| Compound | Functional | Remark | Density ρ of the insulating film [g cm⁻³] | Insulator's high-frequency relative permittivity ε_∞ |
|---|---|---|---|---|
| GaN covered by a-Nb0.7Ti0.3O2.35 | DFT-r2SCAN | a learned potential made the glass | 3.11 | 3.55 |
| amorphous Ta1O1.82N0.45 on 4H-SiC | DFT-r2SCAN | a learned potential made the glass | 7.37 | 4.70 |
| GaN covered by a-BeSiO3 | DFT-r2SCAN | a learned potential made the glass | 2.25 | 2.29 |
| GaN covered by a-Al0.8Dy0.2O1.5 | DFT-r2SCAN | a learned potential made the glass | 4.12 | 2.86 |